Simulation summary

r²SCAN ΔSCF run on rhombohedral lanthanum aluminate, substitutional scandium on the aluminum site, charge 0, atom: O with 1 Al at 1.84 Å, 1 Sc at 2.03 Å and 4 La at 2.49 to 2.97 Å, 2.0 Å from the defect (remark: such values missed their lab check) finished: core-level O 1s binding-energy shift (relative to the perfect crystal) = -0.14 eV, initial-state part of the O 1s shift (relative to the perfect crystal) = -0.02 eV, final-state (screening) part of the O 1s shift (relative to the perfect crystal) = -0.12 eV
PBEsol run on hydroxylated m-HfO₂(1̄11) with 2.3 terminal and 2.3 bridging OH groups per nm², band of the Mo-O stretch of O bonded to Mo (the higher in wavenumber of 2 such; one mode per cell) at the reacting site after the step O-H* + MoOCl4 → O-MoOCl3* + HCl, simulation cell of 1.3 nm² (remark: other bonds also changed, which the equation doesn't show; the product may have lower forms) finished: mean length of the stretching bonds = 1.683 Å
BEEF-vdW on rev-vdW-DF2 geometries run on adsorbate-free Co(0001) surface, ordered monolayer of the carboxylic acid C7H5F9O2 (R-COOH → RCOO* + ½ H2, R = 1H,1H,2H,2H-perfluorohexyl), 2-molecule cell, 3.81 molecules/nm² (remark: not checked against measurements) finished: reaction energy per molecule (from the uncoated surface and the gas, negative if favourable) = -1.18 eV, work function of the uncoated surface = 5.14 eV
RPBE-D3//r²SCAN+rVV10 run on adsorbed Br on the H-saturated Si(111) surface, one H per surface Si atom, coverage of 0.87 × 10¹⁴ cm⁻² (remark: not checked against measurements) finished: adsorption energy (negative if bound) = -0.97 eV, adsorption energy (against half a free Br2 molecule) = 0.14 eV
ωB97M-V/SMD//B3LYP-D4 run on third intermediate (INT3) of Si–Ge bond cleavage by the F⁻ anion in water, Si(OH)F₂–GeH₃ SiGe model cluster, 3 further explicit waters, etchant at 1 mol/L, associative path; at this point: with the bond broken and a new group on the center finished: intrinsic atomic orbital charge on the central Si = 2.06 e, intrinsic atomic orbital charge on the leaving Ge = -0.35 e
HSE06 on r²SCAN geometries run on amorphous Ga-Zn oxide (Ga:Zn = 5:1), O atom (bonded to 3 Ga; 2.92 Å from the defect) at interstitial H (charge -1; as H on metal; nearest metals Ga at 1.7 Å, Zn at 1.7 Å, Ga at 3.0 Å, Ga at 3.1 Å and Ga at 3.2 Å) (remark: such values missed their lab check; a learned potential made the glass; usually not the lowest form at this charge; includes a lasting rearrangement of the glass) finished: quadrupole coupling C_Q of ¹⁷O = 5.80 MHz
RPBE + harmonic transition-state theory on rescaled r²SCAN geometries and vibrations run on hafnium nitride (Fm3̄m), bromine hopping between interstitial positions, stable configuration: substitutional Br on the N sublattice plus the ejected N atom (remark: not checked against measurements; the small cell strains the interstitial, raising its energy; the small cell strains the saddle, raising its energy; most of the impurity would be trapped at vacancies, so a measured diffusivity would be lower) finished: log10 of the diffusivity in m²/s (100 °C) = -38.8, log10 of the diffusivity in m²/s (400 °C) = -24.8, log10 of the diffusivity in m²/s (800 °C) = -18.2, activation energy of diffusion (Arrhenius slope at 400 °C) = 2.34 eV, log10 of the diffusion prefactor D0 in m²/s (400 °C) = -7.2
r²SCAN ΔSCF on r²SCAN+rVV10 geometries run on clean InAs(110) surface, surface As atom (bonded to H and 3 In; 0.3 Å below the adsorbate-free surface's top heavy atom) beside the adsorbed product of the step N2H4 → NHNH2* + H* (N2H4 dissociates at a bond to H), coverage 0.64 × 10¹⁴ cm⁻² (remark: its lab check passed, but had no case like this; the product may have lower forms) finished: core-level As 3d5/2 binding-energy shift (relative to the substrate's own line) = 0.66 eV, initial-state part of the As 3d5/2 shift (relative to the substrate's own line) = 0.33 eV, final-state (screening) part of the As 3d5/2 shift (relative to the substrate's own line) = 0.33 eV